First-principles data

The reaction GeH3CH3(g) → GeH2CH3* + H* (dissociative adsorption) at the two atoms of one dimer (bare Ge and bare Ge) on otherwise hydrogen-terminated Ge(001) 2x1 surface (surface supercell of 2.56 nm²) was studied in r2SCAN+rVV10, where its TS distance between the two Ge atoms that become bonded equals 2.95 Å, its TS distance between the H and Ge atoms that become bonded equals 1.65 Å, its TS bond length of the Ge–H bond that is cleaved equals 1.87 Å and its lower limit of the transition-state imaginary frequency equals 245 cm-1.